Calculated properties

Crystal & Symmetry & Method & Result \\
\hline
RhBa6Te2I3 & C2/m & r²SCAN+rVV10 & Te 5p electron count per atom (filled states) 5.4; Te 5p-band center vs. EF (occupied states) -3.49 eV; I 5p electron count per atom (filled states) 5.7; I 5p-band center vs. EF (occupied states) -5.35 eV \\
SnGaAg2 & P4/mmm & r2SCAN meta-GGA & spectral width of the indefinite-permittivity range 0.00 eV; avg. Im ε_inter for λ from 800 to 2500 nm 19 \\
Ru5CoSc2B2 & P4/mbm & r2SCAN meta-GGA & formation energy from the elements -0.48 eV/atom \\
B2 CdHo & - & r2SCAN meta-GGA & mean atomic volume 25.4 Å^3/atom \\